First-principles data

PBEsol on HSE06 geometries gives a N atom occupying an O lattice site complexed with a N atom occupying an O lattice site in InGaZnO4 (#10) (Ga and Zn ordered in rows, charge +3, spin 1/2, on the O site with 2 Ga and 2 Zn at a mean 1.99 Å and the O site with 1 Ga and 3 In at a mean 2.15 Å, about Cs symmetry, nucleus: Ga with 3 O at 1.80 to 1.83 Å and 1 N at 1.98 Å, 2.47 Å from the atom with the most spin) (remark: the sign means little, as η is near 1) a ⁶⁹Ga nuclear quadrupole coupling eQV_zz/h of 40.3 MHz.
ωB97M-V//ωB97X-D3(BJ) predicts that the gas-phase dissociative ionization e⁻ + SiMe2I2 → SiMe2I + I⁺ + 2 e⁻ (remark: not checked against measurements) has a 0 K thermochemical limit for the reaction of 13.62 eV.